Calculated properties

We ran PBE on rhombohedral K1 Li1 Nb1 O6 Ta1 (R3) and found that its CBM effective mass is 0.88 mₑ.
When In3GaSe4 (Pm) (-3.6% uniaxial strain along [100]) is calculated with PBE+D3(BJ), the CBM effective mass is 0.09 mₑ.
We ran PBEsol on HfZr3O8 (Amm2) (-1% biaxial strain in the (001) plane) and found that its CBM effective mass is 0.81 mₑ.
We ran PBE on trigonal Hg1 S4 Zn3 (P3m1) and found that its CBM effective mass is 0.12 mₑ.